Relaxed structures from a DFT study of the aqueous cleavage of the Hf-N bond of HfF3-NHHf(OH)3 (a cluster model of the oxidised surface of a nitride of Hf) by F⁻; 3 further explicit waters

They can include metastable forms and fragments. Learned potentials proposed many of the starting structures.

The reactants' complex (4 F, 10 H, 2 Hf, 1 N and 6 O atoms, charge -1, singlet), relaxed in B3LYP-D4 in a continuum of water:
23
pbc="F F F"
O -2.159 2.238 1.676
Hf -1.088 0.597 1.205
O -2.308 -0.755 1.903
O 0.578 0.08 2.257
N -1.128 -0.244 -0.827
Hf 0.615 -1.634 -1.513
F 2.026 -2.99 -1.988
F 0.007 -2.765 0.053
F -0.63 -2.353 -2.899
F 2.452 1.604 -0.727
O 1.955 -0.754 0.077
O 1.353 -0.098 -2.6
O 0.264 2.129 0.282
H -3.026 2.16 2.099
H -2.921 -1.44 2.181
H 0.505 -0.528 3.007
H -1.182 0.499 -1.531
H 1.548 -0.602 0.971
H 2.279 0.16 -0.203
H 1.79 0.657 -2.159
H -0.13 2.89 -0.17
H 1.184 1.945 -0.153
H -1.984 -0.796 -0.941

The products' complex (4 F, 10 H, 2 Hf, 1 N and 6 O atoms, charge -1, singlet), relaxed in B3LYP-D4 in a continuum of water:
23
pbc="F F F"
O -1.005 2.834 2.595
Hf 0.134 1.575 1.499
O 1.943 2.184 2.181
O 0.592 1.88 -0.478
N -1.991 1.049 0.556
Hf 0.294 -2.32 -1.544
F 0.462 -2.38 0.492
F 2.17 -3.037 -1.719
F 0.162 -2.125 -3.546
F -1.275 -1.053 -1.329
O 1.452 -0.352 -1.516
O -0.705 -4.071 -1.518
O 0.184 -0.28 2.212
H -0.584 3.381 3.273
H 2.385 3.018 1.971
H -0.026 2.288 -1.102
H -2.425 1.832 0.06
H -1.044 -4.545 -2.29
H 1.119 0.522 -1.128
H -2.672 0.733 1.252
H 2.417 -0.361 -1.421
H 0.288 -1.061 1.628
H -1.877 0.287 -0.128

An intermediate (4 F, 10 H, 2 Hf, 1 N and 6 O atoms, charge -1, singlet), relaxed in B3LYP-D4 in a continuum of water:
23
pbc="F F F"
O 1.869 -1.792 2.066
Hf 1.329 -0.087 1.099
O 3.055 0.455 0.223
O -0.782 -0.642 1.844
N 0.009 1.274 -0.18
Hf -1.817 0.927 -1.537
F -2.684 2.502 -0.6
F -3.49 0.62 -2.629
F -1.01 2.147 -2.914
F -2.518 -0.313 -0.051
O 0.884 -1.506 -0.609
O -0.819 -0.725 -2.34
O 1.506 1.218 2.62
H 1.472 -2.669 1.983
H 3.502 0.007 -0.508
H -0.868 -1.506 2.275
H -0.276 2.008 0.479
H 0.21 -1.254 -1.339
H 0.781 -2.451 -0.422
H -0.447 -0.72 -3.233
H 0.914 1.336 3.374
H -1.517 -0.574 1.18
H 0.696 1.744 -0.782

A reactant or product on its own (3 F, 4 H, 2 Hf, 1 N and 3 O atoms, singlet), relaxed in B3LYP-D4 in a continuum of water:
13
pbc="F F F"
O 0.886 1.63 2.138
Hf 0.074 0.05 1.242
O 1.369 -1.406 0.851
O -1.436 -0.748 2.262
N -0.527 0.659 -0.649
Hf -0.089 -0.251 -2.394
F 1.864 -0.244 -2.573
F -0.951 0.763 -3.823
F -0.723 -2.101 -2.276
H 0.662 1.99 3.008
H 2.325 -1.301 0.741
H -2.381 -0.569 2.154
H -1.074 1.528 -0.682

A reactant or product on its own (5 H, 1 Hf, 1 N and 3 O atoms, singlet), relaxed in B3LYP-D4 in a continuum of water:
10
pbc="F F F"
N 1.105 -0.225 -1.307
Hf -0.264 0.081 0.194
O -0.739 -1.718 0.9
O 0.522 1.24 1.619
O -1.797 1.097 -0.579
H 1.235 0.368 -2.128
H 1.769 -0.999 -1.35
H -0.648 -2.032 1.81
H 1.457 1.468 1.714
H -2.638 0.719 -0.873
